Calculated properties

DFT-PBEsol predicts that tetragonal potassium sodium vanadium oxide KNa2VO4 (I-42m, no. 121) (remark: doubtful) has a harmonic mean of the directional hole effective masses of 3.523 m0.
DFT-PBEsol gives cubic lead zirconium fluoride PbZrF6 (Fm-3m, no. 225) a harmonic mean of the directional hole effective masses of 0.672 m0, a G_VRH of 17.19 GPa, an E_Hill of 46.55 GPa, an elastic stiffness coefficient c11 of 132.5 GPa and an elastic stiffness coefficient c12 of 13.49 GPa.
DFT-PBEsol gives monoclinic Rb2SnCl2Br4 (C2/m, no. 12) (remark: doubtful) a harmonic mean of the directional hole effective masses of 1.083 m0.
mTASK gives tetragonal CsMg4P2As (P4/mmm, no. 123) a harmonic mean of the directional hole effective masses of 1.337 m0.
PBEsol+D3(BJ) predicts that tetragonal cesium potassium calcium hydride CsKCaH4 (I4mm, no. 107) has a harmonic mean of the directional hole effective masses of 1.020 m0, a G_VRH of 12.48 GPa, an E_Hill of 31.04 GPa, an elastic stiffness coefficient c11 of 46.88 GPa and an elastic stiffness coefficient c12 of 8.16 GPa.
DFT-PBEsol predicts that tetragonal calcium aluminum sulfide CaAl2S4 (P-42m, no. 111) (remark: doubtful) has a harmonic mean of the directional hole effective masses of 1.102 m0.
DFT-PBEsol predicts that orthorhombic Hf2SiGeO8 (C222, no. 21) (remark: doubtful) has a harmonic mean of the directional hole effective masses of 5.691 m0.
DFT-PBEsol predicts that MgHgS2 (R-3m) has a harmonic mean of the directional hole effective masses of 0.942 m0, an elastic stiffness coefficient c11 of 54.13 GPa, an elastic stiffness coefficient c12 of 26.75 GPa, an elastic stiffness coefficient c13 of 33.20 GPa and an elastic stiffness coefficient c33 of 196.4 GPa.
DFT-r2SCAN gives hexagonal lanthanum thallium oxide LaTlO3 (P63/mmc, no. 194) (remark: doubtful) a harmonic mean of the directional hole effective masses of 3.658 m0.
DFT-r2SCAN predicts that trigonal Mg2Zn4SeTe5 (P3m1, no. 156) has a harmonic mean of the directional hole effective masses of 0.328 m0.
DFT-r2SCAN gives monoclinic cesium sodium indium bromide CsNaIn2Br4 (P2/m, no. 10) a harmonic mean of the directional hole effective masses of 1.067 m0.
DFT-PBEsol gives monoclinic Ca4PNBr2 (P2/m, no. 10) (remark: doubtful) a harmonic mean of the directional hole effective masses of 0.695 m0.